{"formula": "Co3Ru(11-20) slab", "sg": "P-6m2, No. 187", "case": "slab thickness = 7.7 Å", "xc": "HISS", "net spin moment [Bohr magnetons per atom]": 1.85}
{"formula": "V3CrSe8", "sg": "R-3m", "xc": "r²SCAN", "net spin moment [Bohr magnetons per atom]": 0.45}
{"formula": "HfZrV2S8", "sg": "C2/m", "xc": "r2SCAN+D3(BJ)", "net spin moment [Bohr magnetons per atom]": 0.17}
{"formula": "Zr3Mn2S8", "sg": "C2/m, No. 12", "xc": "r²SCAN", "net spin moment [Bohr magnetons per atom]": 0.77}
{"formula": "CoFe5Mn2(11-20) slab", "sg": "P-6m2, No. 187", "case": "slab thickness = 6.1 Å", "xc": "r²SCAN", "net spin moment [Bohr magnetons per atom]": 3.05}
{"formula": "CrLaAs2", "case": "(11-20) surface slab, thickness t ≈ 8 Å (ordered-cell indices), Y substitution at the outermost La sites", "xc": "LDA", "net spin moment [Bohr magnetons per atom]": 0.82}
{"formula": "MnCo2Al", "sg": "Fm-3m", "case": "(110) surface, 9.9 Å film", "xc": "GGA-PBEsol", "net spin moment [Bohr magnetons per atom]": 1.05}
{"formula": "MnZnF4", "sg": "P21/c", "case": "(010) surface, 9.6 Å film", "xc": "GGA-PBEsol", "remark": "not the ground state", "net spin moment [Bohr magnetons per atom]": 0.83}